Calculated properties

trigonal Sn3S2Se4 (P3m1, no. 156) was studied in HSE06+D3(BJ), where its theoretical lowest direct band-gap energy E_dir equals 1.705 eV, its orientationally averaged effective hole mass (harmonic average) equals 0.593 m0, its Voigt–Reuss–Hill shear modulus equals 25.43 GPa, its Young's modulus E in the Hill approximation equals 63.28 GPa, its elastic modulus C11 equals 128.1 GPa and its elastic modulus C12 equals 34.77 GPa.